{"formula": "orthorhombic Ag2HgSiS2Se2", "sg": "#42", "case": "As-on-S substitution, 1 out of 8", "xc": "HSE06 hybrid DFT", "remark": "doubtful: it includes the strain energy of another functional's geometry", "substitution energy E_sub [eV]": 1.7}
{"formula": "monoclinic Ca6Pd5", "sg": "#12", "case": "Au-on-Pd substitution (site 1 of 3), 1 out of 15", "xc": "r2SCAN+SOC", "remark": "doubtful: it includes the strain energy of another functional's geometry", "substitution energy E_sub [eV]": -0.4}
{"formula": "monoclinic Cu2ZnSnSe3Te", "sg": "#8", "case": "Au-on-Zn substitution, 1 out of 4", "xc": "N12", "remark": "doubtful: it includes the strain energy of another functional's geometry", "substitution energy E_sub [eV]": 1.3}
{"formula": "chalcopyrite CdSnP2", "sg": "I-42d", "case": "Ag substituting for Cd, 1 in 8", "xc": "vdW-DF-cx", "remark": "doubtful: it includes the strain energy of another functional's geometry", "substitution energy E_sub [eV]": 1.1}